r2SCAN predicts that titanium palladium antimonide (Ti6PdSb2) [P-62m] has a volume of 18.0 Å³ per atom.